DFT results

Calculations on Ru(chd)(ads) → Ru(cyclo[CH$_{2}$CHCHCHCHCH])(ads) + H(ads) on Ru(10$\bar{1}$5) (chd: 1,3-cyclohexadiene) with harmonic transition-state theory on r²SCAN+rVV10//rev-vdW-DF2 (remark: the same calculation in rev-vdW-DF2 missed its lab check on barriers; an adsorbate's ring lies on the surface, and has nearly left its metal) yield a log10 of the reverse rate constant in s⁻¹ at 300 °C, per site at unit coverages of 5.9. With harmonic transition-state theory on RPBE//rev-vdW-DF2, we obtain for the reaction Al(hfac)(CH3)2* → Al(hfac)(CH3)* + CH3* on Al/Cu-terminated θ-CuAl2(101) (hfac: hexafluoroacetylacetonate) (remark: the barrier may be far too high, as the top wasn't joined to the reactant; no saddle, as the path falls straight to the products) a log10 of the reverse rate constant in s⁻¹ at 300 °C, per site at unit coverages of -0.9 and a base-10 logarithm of the reactive sticking coefficient at 300 °C of -18.1.